{"formula": "CoH(tmeda)Cl + AlH2Cl product channel of the gas-phase Co(tmeda)Cl2 + AlH3 reaction", "case": "tmeda: tetramethylethylenediamine", "xc": "ωB97X-D3(BJ)", "d(Co-Cl) for the reacting bond of reactant 1 [Å]": 2.21, "Mayer bond order of the reacting Co-Cl bond in the first reactant": 0.85, "net charge on the Co atom in reactant 1 by Hirshfeld partitioning [e]": 0.26, "length of the reacting Al–H bond in the second reactant [Å]": 1.59, "MBO of the reacting Al–H bond in reactant 2": 0.95, "Hirshfeld charge on Al in the second reactant [e]": 0.49}
{"formula": "gaseous CoCl2(tmeda)⁺", "case": "quintet, cation of: dichloro(tetramethylethylenediamine)cobalt", "xc": "ωB97X-D3(BJ)", "centre-to-ligand Co–Cl distance [Å]": 2.086, "centre-to-ligand Co–N distance [Å]": 2.070, "Cl–Co–Cl angle [°]": 125, "narrowest Cl–Co–N angle [°]": 109, "θ_max(Cl–Co–N) [°]": 110, "N–Co–N angle [°]": 88}
{"formula": "pre-reactive complex of the abstraction CoCl2 + H → CoCl + HCl in the gas phase", "case": "spin multiplicity 3", "xc": "ωB97X-D3(BJ)", "r_Co–Cl (bond cleaved in the reaction) [Å]": 2.08, "Mayer bond order of the Co–Cl bond broken in the reaction": 1.06, "H-Cl bond distance (bond that forms during the reaction) [Å]": 2.56, "MBO(H–Cl) for the bond formed during the reaction": 0.06}
{"formula": "the product complex of the gas-phase ligand exchange CoCl2 + Al(CH3)3 → Co(CH3)Cl + Al(CH3)2Cl", "case": "quartet", "xc": "ωB97X-D3(BJ)", "r_Co–Cl (bond cleaved in the reaction) [Å]": 2.32, "Mayer bond order of the Co–Cl bond broken in the reaction": 0.55, "r_Al–C (bond cleaved in the reaction) [Å]": 4.95, "Mayer bond order of the Al–C bond broken in the reaction": 0.00, "Co-C bond distance (bond that forms during the reaction) [Å]": 1.95, "MBO(Co–C) for the bond formed during the reaction": 1.09}
{"formula": "gaseous CoCl2", "xc": "PBE0-D3(BJ)", "Co-Cl internuclear separation (center-ligand) [Å]": 2.078, "intrinsic atomic orbital partial charge on the central cobalt [e]": 1.14, "q_Bader(Co), central atom [e]": 1.13}